DFT results

Compound  Symmetry  Case  Functional  Remark  Result
KBrCl6  C2/m  -  hybrid DFT (HSE06)  -  computed smallest direct gap 3.142 eV; hole mass (harmonic mean over directions) 1.143 m_e
hexagonal SnInCa  P63/mmc, no. 194  -  r2SCAN-L  doubtful  density of states within about 0.2 eV of the Fermi level 0.338 states/eV per atom
zinc aluminate spinel  Fd-3m, no. 227  [110] axis strained uniaxially by -0.5%  DFT (PBEsol)  -  energy relative to the unstrained cell 0.238 meV/atom; uniaxial stress, positive in tension -1.417 GPa
tetragonal CoLi2Sr2O2Se2  I4/mmm, no. 139  -  SevenNet-l3i5 (machine-learned potential)  doubtful: it relaxed to a cell whose proportions differ from the given one's by over 8%  elastic constant C44 32.88 GPa; Poisson's ratio (Hill average) 0.281; longitudinal speed of sound in a polycrystal 4.864 km/s; transverse speed of sound in a polycrystal 2.682 km/s; elastic Debye temperature 342.4 K
SrCu2O2  I41/amd  +2.25% uniaxial strain along [110], other dimensions held  DFT (LDA)  doubtful: the differences between the cells may be largely numerical noise or rounding  mean electron effective mass 1.15 electron masses
tetragonal HfCdF6  P4/mmm, no. 123  -  DFT (PBEsol)  doubtful: the smearing may have much effect on the result  reflectance at 589 nm 3.030 %; refractive index at 589 nm 1.421; extinction coefficient at 589 nm 0.002
Pt2Zn4InSi  P-6m2  -  WC  -  density of states within about 0.2 eV of the Fermi level 0.193 states/eV per atom
orthorhombic Al3Ni3Co2  Amm2, no. 38  -  PBEsol+DMFT  -  largest lasting moment of a d shell in the paramagnet 0.727 μB; largest instantaneous moment of a d shell 1.510 μB; mass enhancement of the quasiparticles 2.007